Computed values

crystal	symmetry	system	functional	remark	result
bare RuAl(110) surface	-	C atom (bonded to 2 H and 2 C) of intact adsorbed (2,4-dimethylpentadienyl)(ethylcyclopentadienyl)ruthenium, adsorbed at an areal density of 1.00/nm²	r2SCAN ΔSCF on r2SCAN+rVV10 geometries	not checked against measurements; partly dissociated, with a bond stretched by over 18%	core-level C 1s binding-energy shift (relative to C bonded to 2 H and 2 C in gaseous Ru(EtCp)(dmpd), after adding the adsorbate-free surface's work function) -0.88 eV; initial-state part of the C 1s shift (relative to C bonded to 2 H and 2 C in gaseous Ru(EtCp)(dmpd), after adding the adsorbate-free surface's work function) 1.51 eV; final-state (screening) part of the C 1s shift (relative to C bonded to 2 H and 2 C in gaseous Ru(EtCp)(dmpd), after adding the adsorbate-free surface's work function) -2.39 eV
NbC	Fm-3m	Co diffusion by exchange with a vacancy, substitutional on the Nb site, paired with V_Nb	optB86b-vdW on r2SCAN geometries	not checked against measurements	impurity–vacancy binding energy (positive if attractive) 0.01 eV
gaseous Mo(OMe)4	-	-	PBE0-D3(BJ)	a ground state's spin is unsure	S–T gap (positive when the singlet is lower) -7.9 kJ/mol
gaseous Pb(OH)	-	name: hydroxolead	ωB97M-V//ωB97X-D3(BJ)	not checked against measurements	vertical ionization potential 7.10 eV; adiabatic ionisation potential (AIP) 6.98 eV; electron affinity at the fixed neutral geometry 0.61 eV; EA_ad 0.73 eV; first VDE of the corresponding monoanion 0.78 eV
breaking of the Si-Si dimer bond of SiH-Si by OH⁻ in aqueous solution (silicon modeled as a nine-atom Si(100) cage, terminated with H)	-	3 additional explicit H₂O, etchant at 1 mol L⁻¹, associative reaction path	PBE0-D3(BJ)/SMD//B3LYP-D4	this method missed its lab check	G_rel of the reactant complex (RC) at 25 °C, with the infinitely separated reactants set to zero 32.3 kJ/mol; relative Gibbs energy of TS1 (Si-O formation, 25 °C, separated reactants taken as zero) 52.9 kJ/mol; Gibbs free energy of the first intermediate (adduct) relative to the separated reactants at 25 °C 36.0 kJ/mol; ΔG(TS2, Si–Si cleavage) vs. separated reactants at 25 °C 48.6 kJ/mol; free energy of intermediate 2, with the bond cleaved and a new group on the centre, relative to the isolated reactants at 25 °C 13.6 kJ/mol; G(TS3, H transfer) − G(isolated reactants) at 25 °C 20.4 kJ/mol
wurtzite GaN	P63mc	interstitial Fe, charge +1, spin 3/2, about C3v symmetry, nucleus: Ga with 4 N at 1.92 to 2.01 Å and 1 Fe at 2.53 Å, 2.53 Å from the atom with the most spin, mean of 3 alike	r2SCAN on HSE06 geometries	the sign means little, as η is near 1	e²qQ/h for ⁶⁹Ga -17.7 MHz
H⁻ + Al(NiPr2)⁺ ion-pair channel of gas-phase AlH(NiPr2) under electron impact	-	-	PBE0-D3(BJ)//ωB97X-D3(BJ)	not checked against measurements	thermodynamic threshold (T = 0 K) 8.44 eV
gaseous Si(OtBu)	-	name: (tert-butoxo)silicon	ωB97X-D3(BJ)	-	Hirshfeld partial charge on silicon 0.11 e; Hirshfeld charge of the tert-butoxy group -0.11 e; unpaired spin population on silicon from Hirshfeld analysis 0.86; net spin population on the t-butoxy moiety from Hirshfeld partitioning 0.13